With r²SCANh, we obtain for ZnTa2O6 (Pbcn) a calculated least direct gap of 5.33 eV, a calculated band gap with spin-orbit coupling of 5.21 eV, a density of 8.54 g/cm³ and an energy above competing phases of -18 meV/atom. In experiments on it, the band gap is 4.36 eV. With hybrid DFT (HSE06), we obtain for YScSi2O4N2 (Pbca) a calculated least direct gap of 4.87 eV and a calculated band gap with spin-orbit coupling of 4.60 eV.